PBEsol+DMFT predicts that Rh5Co (P-3m1) has a largest local d moment surviving at long times in the paramagnet of 1.051 Bohr magnetons, a largest instantaneous d-shell magnetic moment of 1.782 Bohr magnetons and a quasiparticle mass renormalization of 1.686.

PBEsol+DMFT predicts that tetragonal As2 Fe1 Rh1 Sr1 (#119) has a largest local d moment surviving at long times in the paramagnet of 0.463 Bohr magnetons, a largest instantaneous d-shell magnetic moment of 1.868 Bohr magnetons and a quasiparticle mass renormalization of 1.364.

PBEsol+DMFT predicts that Mn substituting for Fe in Fe2TlS2 (I4/mmm) (1 in 10) has a largest local d moment surviving at long times in the paramagnet of 0.333 Bohr magnetons and a largest instantaneous d-shell magnetic moment of 2.084 Bohr magnetons.

PBEsol+DMFT predicts that neutral Al_Cr in tetragonal Al1 Cr1 Fe2 (#123) (32-atom cell) has a largest local d moment surviving at long times in the paramagnet of 0.598 Bohr magnetons and a largest instantaneous d-shell magnetic moment of 2.065 Bohr magnetons.

PBEsol+DMFT predicts that a (110)-oriented tetragonal Fe3 Ni2 Pt1 surface (#123) (3.6 Å film) has a largest local d moment surviving at long times in the paramagnet of 2.840 Bohr magnetons and a largest instantaneous d-shell magnetic moment of 2.962 Bohr magnetons.

PBEsol+DMFT predicts that triclinic ordered Ta0.75Nb0.25Ir2 (#1) has a largest local d moment surviving at long times in the paramagnet of 0.049 Bohr magnetons, a largest instantaneous d-shell magnetic moment of 1.689 Bohr magnetons and a quasiparticle mass renormalization of 1.007.

PBEsol+DMFT gives Au_Ir (site 3 of 5) in trigonal Co9 Ir5 (#156) (20% Au) a largest local d moment surviving at long times in the paramagnet of 1.063 Bohr magnetons and a largest instantaneous d-shell magnetic moment of 1.696 Bohr magnetons.

PBEsol+DMFT gives neutral V_Cu in tetragonal Al2 Co2 Cu1 (#139) (25-atom cell) a largest local d moment surviving at long times in the paramagnet of 0.587 Bohr magnetons and a largest instantaneous d-shell magnetic moment of 1.479 Bohr magnetons.

PBEsol+DMFT gives cubic Hf1 Mn1 Ru1 Ti1 (#216) a largest local d moment surviving at long times in the paramagnet of 0.527 Bohr magnetons, a largest instantaneous d-shell magnetic moment of 1.947 Bohr magnetons and a quasiparticle mass renormalization of 1.393.

PBEsol+DMFT predicts that NaTl2CrCl6 (P-3m1) has a largest local d moment surviving at long times in the paramagnet of 3.054 Bohr magnetons and a largest instantaneous d-shell magnetic moment of 3.213 Bohr magnetons.

PBEsol+DMFT predicts that monoclinic Ag2 Al5 Cu2 Ni1 (#8) has a largest local d moment surviving at long times in the paramagnet of 0.000 Bohr magnetons, a largest instantaneous d-shell magnetic moment of 0.927 Bohr magnetons and a quasiparticle mass renormalization of 1.027.

PBEsol+DMFT predicts that tetragonal Ga2 Mn5 Zn1 (#139) has a largest local d moment surviving at long times in the paramagnet of 2.402 Bohr magnetons and a largest instantaneous d-shell magnetic moment of 2.901 Bohr magnetons.